Ba2MgSn6 (P-3m1), (10-10) surface plane, thickness t = 12.0 Å by MVS => electron work function 2.84 eV
InBiO4 (P2/c), neutral indium on the bismuth site, simulation box of 24 atoms by rMS-RPBEl => calculated ε(lowest unoccupied) − ε(highest occupied) 0.395 eV
MgLaNO (Pmc21), aluminum incorporated on the magnesium sublattice, 1/8 substitution by PBEsol+D3 (remark: doubtful: it includes the strain energy of another functional's geometry) => substitution energy -0.27 eV
AgNi2AsO6 (R3), neutral interstitial arsenic, simulation box of 40 atoms by MS1 => total magnetic moment per cell 13 Bohr magnetons, maximum spin magnetic moment on a single atom 1.705 Bohr magnetons